Compound & Symmetry & Theory & Electron density of states mass [m_e] & Effective density of conduction states at 300 K [per cm³] & Distance to the next conduction band of its spin [eV] & Hole mass [m_e] & Hole density of states mass [m_e] & Effective density of valence states at 300 K [per cm³] \\
\hline
Cu2NdNaF8 & I422 & r²SCAN & 31 & 4.3e+21 & 0.00 & 40 & 17 & 1.8e+21 \\